{"compound": "AlN", "space_group": "No. 187", "method": "PBE+D3", "ΔE relative to the WZ phase [meV/atom]": 802.0}
{"compound": "B3V3N8", "space_group": "No. 174", "system": "-4.5% uniaxial strain along [1-100], other dimensions held", "method": "r²SCAN", "mean nearest-neighbour (NN) spacing [Å]": 1.606, "shortest center-to-vertex distance in the V coordination polyhedron [Å]": 1.725, "distance from V to its farthest first-shell neighbor [Å]": 1.831}